Cr2GaBiS6 (P21/m), 600 K / DFT (r2SCAN) / cubic force at classical thermal amplitudes (% of harmonic): 23 / four-phonon share of heat-carrying phonon scattering in per cent: 12 / percent of lattice heat conduction due to interband phonon tunneling: 7